Simulation summary

r2SCAN run on Mn3Fe3Si2P in P-62m finished: formation energy = -0.43 eV per atom
r2SCAN+U+rVV10 run on PdV2O6 in P-1 finished: density = 4.06 g/cm³, energy above competing phases = 88 meV/atom
r2SCAN run on Ca3MgGa8O16 in Pm finished: volume = 10.1 Å³ per atom
r2SCAN+rVV10 run on TlScS2 in R-3m finished: density = 5.69 g/cm³, cohesive energy = 4.78 eV/atom
HSE06 run on Au2SiO3 in C2/c finished: calculated band gap = 2.54 eV
r2SCAN run on Mo3Be2 in P4/mbm finished: formation energy = -0.19 eV per atom
r2SCAN+U run on nickel orthotitanate (Ni2TiO4) in Fd-3m finished: formation energy = -2.12 eV per atom
r2SCAN run on Ba6Mg19In4 in P1 finished: formation energy = -0.20 eV per atom
r2SCAN run on Sc4O3N2 in Cmcm, neutral nitrogen vacancy, N-rich chemical potentials finished: formation energy = 3.51 eV
HSEsol run on Cu12Cd6ThGe5Te24 in C2 finished: calculated band gap = 0.70 eV
r2SCAN run on cristobalite-type germanium oxide in P41212 finished: density = 3.93 g/cm³, energy above competing phases = 72 meV/atom, cohesive energy = 4.93 eV/atom [experiment: GeO2 (phase not stated): density = 4.25 g/cm³, cohesive energy = 5.01 eV per atom (heats of formation)]
r2SCAN run on Al2TiV3O8 in R-3m finished: bulk modulus = 213 GPa
HSE06 run on Pb15CrS32 in I4 finished: calculated band gap = 0.82 eV
r2SCAN run on NiPd2Te4 in C2/m finished: density = 8.34 g/cm³, energy above competing phases = 34 meV/atom, cohesive energy = 3.41 eV/atom, states at Fermi level = 0.48 per eV per atom
HSE06 run on WTeSe in R3m finished: calculated least direct gap = 1.78 eV, calculated band gap with spin-orbit coupling = 1.10 eV
PBEsol run on CaScSb in P4/nmm (remark: the magnetic order is undecided) finished: largest atomic moment = 0.27 μB, magnetisation = 0.07 T, size of the spin polarisation at Fermi level = 18 %, lead of parallel spins over the best other order = 1 meV per magnetic atom